With HSE03, we obtain for Y4PbPTe2 (space group Imma, no. 74) a mean atomic volume of 28 Å3/atom.